Simulation summary

Within RPBE, near-interfacial V_O in Si$_{0.75}$Ge$_{0.25}$(001)/SiO$_2$/HfO$_2$ (Si$_{0.75}$Ge$_{0.25}$ pseudomorphic to Si) (0.3 Å into the Si0.75Ge0.25 from interface 1, the upper (001) face of Si0.75Ge0.25 against SiO2, total charge 0, reaction: Si-Si + H2S → Si-SH + H-Si) (remark: one path at one site in one model; an end point may not be fully relaxed; more than one step, with one saddle converged; not checked against measurements) is found to have an E$_{TS}$ − E(site⁰) − E(H$_2$S, gas) of 1.42 eV.